Simulation summary

Formula, Functional, Remark, Result
single Mg adatom at a close-packed step on the Mo(110) surface, RPBE, the same calculation in r2SCAN+rVV10 missed its lab check on barriers, "hopping activation energy on the upper side of the step, on the terrace 0.178 eV; barrier to adatom hopping along the ascending step edge, on the lower terrace side 0.231 eV; hopping barrier for interlayer transport down the step, measured from the upper-edge site 0.525 eV; Ehrlich-Schwoebel (ES) barrier, hopping mechanism, as descent saddle minus terrace saddle 0.444 eV"
"Ir/Ir(111), single adatom at an A-type step with alternating Ir and Ti edge atoms", r²SCAN+rVV10, this method missed its lab check on barriers; the added element's arrangement is assumed, "hopping activation energy on the upper side of the step, on the terrace 0.463 eV; barrier to adatom hopping along the ascending step edge, on the lower terrace side 1.443 eV; hopping barrier for interlayer transport down the step, measured from the upper-edge site 0.859 eV; Ehrlich-Schwoebel (ES) barrier, hopping mechanism, as descent saddle minus terrace saddle -0.374 eV; Ea for step descent by exchange (initial state at the upper step edge) 0.091 eV; EES (exchange), descent saddle relative to terrace saddle -1.142 eV"
"a single Cu adatom at an A step (with a square microfacet), with Sb in every second site of its edge, of Cu(111)", PBEsol, "the same calculation in r2SCAN+rVV10 missed its lab check on barriers; the adatom is metastable, as it's lower once it enters or rearranges the surface; the added element's arrangement is assumed", "hopping activation energy on the upper side of the step, on the terrace 0.089 eV; barrier to adatom hopping along the ascending step edge, on the lower terrace side 0.250 eV; hopping barrier for interlayer transport down the step, measured from the upper-edge site 0.889 eV; Ehrlich-Schwoebel (ES) barrier, hopping mechanism, as descent saddle minus terrace saddle 0.800 eV; Ea for step descent by exchange (initial state at the upper step edge) 0.398 eV; EES (exchange), descent saddle relative to terrace saddle 0.308 eV"